First-principles data

formula & case & theory & remark & bulk-to-free-surface segregation energy of a substitutional solute, bulk RuAl to RuAl fracture surface (negative ⇒ segregation favoured) [eV] \\
\hline
Co-for-Al substitution at the CSL interface of RuAl(110) and TiN(111) (Ti-terminated) & one solute per 1.64 nm² of interface, lattice-matched at 13:21 surface cells with a 11.3° twist, mismatch strain of 1.7% and -1.2% taken up by TiN & DFT-r2SCAN & not checked against measurements; an idealized interface, with no sites tried inside the TiN; the conductor would break within itself first & -0.06 \\